Computed values

the bismuth cadmium sulfide Bi₂CdS₄ [C2/m] was studied in r2SCAN, of the electrons alone, at long wavelengths, where its refractive index n equals 3.095 and its optical birefringence equals 0.389. YSeBr [Pmmn] was studied in derived from perturbation theory for the dielectric response (r2SCAN), where its in-plane optical anisotropy Δn equals 0.104. orthorhombic TlI was studied in r2SCAN+rVV10, averaged at 300 K, where its average effective mass of holes equals 0.53 m_e. the sodium silver antimonide NaAg₄Sb₂ [R-3m] was studied in r2SCAN, where its total magnetic moment per atom equals 0.00 μB/atom. the cesium phosphide CsP₂ [P2₁/m] was studied in r2SCAN, from the Fermi surface, where its mean plasma energy ħω_p equals 1.84 eV. Li4Zn3Ge [P-4m2] was studied in r2SCAN, where its total magnetic moment per atom equals 0.00 μB/atom. AlInTeO₆ [P312] was studied in HSE06, where its theoretical bandgap energy equals 2.83 eV. Within r2SCAN, ZrH2 [R-3m] is found to have a formation enthalpy of -0.63 eV atom⁻¹. Measurements on ZrH2 (I4/mmm) find a formation enthalpy of -38.9 kcal/mol (298 K, oxygen combustion calorimetry). Mn₂KAsS [I4mm] was studied in r2SCAN, where its atomic volume equals 22.9 Å³ per atom. Within PBEsol, the Pt-Cu-Zn compound Pt₂CuZn [Fm-3m] is found to have a formation enthalpy of -0.36 eV atom⁻¹. Within DD-r2SCANH with spin-orbit coupling, the lutetium scandium aluminum oxide LuScAl₂O₆ [Pmc2₁] is found to have a theoretical bandgap energy of 7.53 eV. the sodium indium arsenide Na₃In₂As₃ [Pmmn] was studied in r2SCAN, where its total magnetic moment per atom equals 0.00 μB/atom. Within r2SCAN, Ba3Ge2C6H3 [P-6m2] is found to have an atomic volume of 16.3 Å³ per atom. Within a learned potential, at 300 K with vibrations, on a structure that the potential relaxed and DFT didn't, the Mg-Ir-Zn compound MgIrZn₂ [I4/mmm] is found to have a vibrationally corrected equilibrium volume at 300 K (machine learning interatomic potential) of 14.50 Å³ per atom. the tin tantalum sulfide Sn₃TaS₂ [R3m] (wavelength: 633, thickness: 10) was studied in r2SCAN, where its CIELAB chroma equals 6, its α_sol (flat surface) equals 26 %, its visible light transmittance of a 10 nm thick film equals 23 % and its width of the hyperbolic energy window equals 0.63 eV. Within rev-vdW-DF2, Sr2YH7 [P3m1] is found to have a formation enthalpy of -0.59 eV atom⁻¹.